DFT results

formula; space group; case; method; remark; result
Pt3PdLa4Ge4N4; I-42m; -; PBEsol; -; mean atomic volume 17.2 Å³/atom
Fe2CoNi3; Cmmm; (010) surface, 5.2 Å film; WC; doubtful; spin polarization near the Fermi level -68.30 %
VMo2Se5Te; Cm; two-dimensional (2D) nanosheet, 2-layer stack; BEEF-vdW; -; magnetization M 0.09 μ_B/atom
Al3Ga2As3Sb2; Imm2; neutral Al vacancy (next to 4 Sb), 30-atom host supercell, chemical potentials taken from the elemental phases; r2SCAN; -; defect formation energy 2.42 eV
NbAsO5; P4/n; Zr substituting for Nb, 1 in every 4 substituted; HSE06; -; "calculated maximum gap around the Fermi energy 3.123 eV; calculated highest occupied to lowest unoccupied eigenvalue gap 1.808 eV; total spin magnetic moment of the cell 1 Bohr magnetons; maximum local spin moment 0.705 Bohr magnetons"
MnPtNi4; P2/m; -; PBEsol; -; mean atomic volume 11.6 Å³/atom
AlZnSc2(110); P4/mmm; 9.3 Å thick film; r2SCAN; -; surface energy σ 1.44 J m⁻²
V3Rh5; Amm2; neutral Rh vacancy (site 1 of 3), 32-atom cell; PBEsol; -; "near-Fermi-level density of states (DOS, window half-width ≈ 0.4 eV) 1.082 states/eV per atom; spin polarization near the Fermi level 0.82 %; total spin magnetic moment of the cell 1.45 Bohr magnetons; maximum local spin moment 0.347 Bohr magnetons"